Q: What does LDA give for Cs2Cu3ZrF12 (space group R-3m)?
A: The magnetic moment is 0.07 μ_B/atom.

Task: estimate the PBEsol result for CoMn (space group R-3m) (remark: doubtful).
Answer: magnetic moment 0.17 μ_B/atom

Task: estimate the r2SCAN result for monoclinic KVOF3 (space group C2/m).
Answer: magnetic moment 0.00 μ_B/atom

Task: estimate the PBEsol result for Co3Cu3Sn2 (space group Pmm2) (-2.25% uniaxial strain along [010], other dimensions held).
Answer: magnetic moment 0.23 μ_B/atom

Q: What does PBE give for trigonal CrTiNbN3 (chromium titanium niobium nitride) (space group P3m1) (under biaxial strain of -1% in the (0001) plane) (remark: doubtful)?
A: The magnetic moment is 0.37 μ_B/atom.

Task: estimate the PBE result for monoclinic Fe2GeSi (space group P21) (external pressure of 3 GPa).
Answer: magnetic moment 0.49 μ_B/atom
When FeSi0.5Ge0.5 (alloy, cubic FeSi type, P213) at ambient pressure is measured, the saturation moment per atom is 0.1 μB (polycrystal, 5 K, spontaneous moment, SQUID magnetometry).

Q: What does PBE+U give for orthorhombic Na3Mn2TaO6 (sodium manganese tantalum oxide) (space group Fddd)?
A: The magnetic moment is 0.00 μ_B/atom.

Q: What does PBEsol give for monoclinic MoSeO4 (space group P2/m) (external pressure of 5 GPa)?
A: The magnetic moment is 0.00 μ_B/atom.

Q: What does PBE+U give for monoclinic KGdSiS4 (space group P21/m)?
A: The magnetic moment is 1.00 μ_B/atom.

Task: estimate the r2SCAN result for monoclinic Ba2Sr2Mn2O7 (barium strontium manganese oxide) (space group P21/c).
Answer: magnetic moment 0.00 μ_B/atom

Task: estimate the r2SCAN result for monoclinic Ba3FeNb2O9 (barium iron niobium oxide) (space group C2/m).
Answer: magnetic moment 0.27 μ_B/atom

Q: What does PBEsol give for monoclinic NaLiMn2O4 (sodium lithium manganese oxide) (space group P2)?
A: The magnetic moment is 0.00 μ_B/atom.

Task: estimate the r2SCAN result for monoclinic Na2Ti8CrO19 (sodium titanium chromium oxide) (space group C2/m).
Answer: magnetic moment 0.07 μ_B/atom

Task: estimate the WC result for tetragonal PtFe3 intermetallic (space group P4/mmm).
Answer: magnetic moment 2.12 μ_B/atom
As measured, PtFe3 (Cu3Au type, Pm-3m) has a saturation moment per atom of 2.24 μB (0 K, ordered state).

Task: estimate the PBEsol result for Ru3Co6Cu5 (space group P3m1).
Answer: magnetic moment 0.54 μ_B/atom

Task: estimate the PBEsol result for orthorhombic Fe2Pt3Ni3 intermetallic (space group Pmm2) ((001)-plane biaxial strain: +2.4%, cell clamped out of plane).
Answer: magnetic moment 1.22 μ_B/atom

Q: What does PBEsol give for VSnS4 (space group Cmmm) (at 6 GPa)?
A: The magnetic moment is 0.17 μ_B/atom.

Task: estimate the r2SCAN result for hexagonal CoBC (space group P-6m2).
Answer: magnetic moment 0.63 μ_B/atom

Q: What does PW91 give for face-centered cubic cobalt?
A: The magnetic moment is 1.62 μ_B/atom.
In the lab, Co (Fm-3m) shows a saturation moment per atom of 1.7 μB (fcc, approximate value).

Q: What does PBE give for tetragonal NaEuZn2 intermetallic (space group P4/mmm) (external pressure of 1.5 GPa)?
A: The magnetic moment is 0.00 μ_B/atom.

Q: What does PBE give for grattarolaite (Fe3PO7) (space group R3m)?
A: The magnetic moment is 1.36 μ_B/atom.

Q: What does LAK give for monoclinic CrMnPGe (space group Cm) (-1% [100] uniaxial strain) (remark: doubtful)?
A: The magnetic moment is 0.00 μ_B/atom.

Q: What does WC give for a free-standing 2D crystal of VZrS2Se2?
A: The magnetic moment is 0.17 μ_B/atom.

Q: What does r2SCAN give for CaMn2Sb2 (space group P-3m1) (-2.4% biaxial strain in the (0001) plane, other dimensions held)?
A: The magnetic moment is 0.00 μ_B/atom.

Task: estimate the PBEsol result for cubic nickel (Ni) (space group Fm-3m).
Answer: magnetic moment 0.65 μ_B/atom
In experiments on Ni (Fm-3m), the saturation moment per atom is 0.6 μB (fcc).

Task: estimate the PBEsol result for rhombohedral bismuth ferrite (space group R3c) (+1% [0001] uniaxial strain) (remark: not the ground state).
Answer: magnetic moment 0.64 μ_B/atom
Experimentally, BiFeO3 (perovskite) has a saturation moment per atom of 0.01 μB (in a saturating field, 5 K, weak ferromagnetism of canted antiferromagnet, epitaxial film, SQUID magnetometry).

Task: estimate the AM05 result for LiMnAs (space group P4/nmm).
Answer: magnetic moment 0.54 μ_B/atom

Q: What does rSCAN give for α-manganese bismuth?
A: The magnetic moment is 1.97 μ_B/atom.
In the lab, it shows a saturation moment per atom of 1.92 μB (NiAs type, low-temperature phase).

Q: What does r2SCAN give for triclinic NaV8O13 (sodium vanadium oxide) (space group P1)?
A: The magnetic moment is 0.03 μ_B/atom.

Task: estimate the PBE0 result for cubic CsMnH3 (cesium manganese hydride) (space group Pm-3m).
Answer: magnetic moment 0.00 μ_B/atom

Q: What does LDA (VWN) give for rhombohedral lanthanum cobaltite (LaCoO3) (space group R-3c)?
A: The magnetic moment is 0.28 μ_B/atom.
As measured, LaCoO3 (phase not stated) has a saturation moment per atom of 0.14 μB (epitaxial film under tensile strain).

Q: What does r2SCAN give for tetragonal SmPd2Ga2 intermetallic (space group I4/mmm)?
A: The magnetic moment is 1.19 μ_B/atom.